Computed values

a-InGaZnO$_{4}$ at a low density of 5.53 g/cm³, O atom (of a hydroxyl; neighbours Ga at 1.95 Å (which has 4 O), Ga at 2.17 Å (5 O), Zn at 2.20 Å (5 O); H at 0.976 Å; 0.98 Å from the defect) at interstitial H (charge +1; as a hydroxyl; nearest metals Ga at 2.4 Å, Ga at 2.6 Å, Zn at 2.6 Å, Zn at 2.9 Å and Ga at 3.0 Å), 1 eV smearing, energy calibration from the experimental ZnO peak position by r2SCAN with a full core hole (remark: not checked against measurements; a learned potential made the glass) → O K-edge absorption cross section at the 1st of 2 peaks 1.73 Mb, oxygen K-edge photoabsorption cross section at peak 2 of 2 1.08 Mb